Simulation summary

trigonal TiSnSi2O8 (space group P3, No. 143) (ordered, space group P3, 50% unlike pairs) was studied in DFT-HSE06, where its calculated E_gap equals 5.07 eV.
Within SCAN, trigonal SnReS3Se (space group P3m1, No. 156) (uniaxially strained by +2.4% along [0001], zero transverse strain) is found to have a calculated E_gap of 0.00 eV.